Calculated properties

AK13 run on CsKTeF6 in P312, No. 149 finished: onset of the high-absorption region (α ≥ 10/μm) = 4.917 eV, reflectance R at λ = 589 nm = 3.703 %, refractive index at 589 nm = 1.477, optical constant k at λ = 589 nm = 0.000, refractive index at 193 nm = 1.175, optical constant k at λ = 193 nm = 0.000
vdW-DF-cx run on CoSn in Pm-3m, No. 221 finished: cell volume per atom = 15.0 Å³ per atom
PET-OMat-S (machine-learned potential) run on NbVN2 in Pmm2, No. 25 finished: cell volume per atom = 9.9 Å³ per atom
PBEsol run on Nb2Mo5 in C2/m, No. 12 (remark: without LO-TO splitting) finished: highest-frequency Γ mode without LO–TO splitting = 266 cm⁻¹